First-principles data

1. ZrCl3 (#12): r2SCAN+rVV10 v_l 3.29 km/s, transverse elastic wave velocity v_t 1.83 km/s, Debye sound velocity v_D 2.04 km/s, Debye characteristic temperature 207 K, glass limit of κ_lat 0.45 W/m-K